First-principles data

r2SCAN meta-GGA gives the (100) facet of Cu8P (I4/mmm, no. 139) (7.6 Å film) a γ_surf of 1.5 J/m2.

HSE06 hybrid DFT gives the (110) facet of Ru4Ir4Ni (I4/mmm, no. 139) (11.3 Å film) a vacuum work function of 5.4 eV.

GGA-PBEsol gives Cd substituting for Al in Ag2Zn3Al2 (C2/m) (1 in 8) a ΔE_sub of 0.1 eV.

MACE-MPA-0 (machine-learned potential) gives CrFe3Co8 (Cm, no. 8) an enthalpy of formation of 0.0 eV/atom.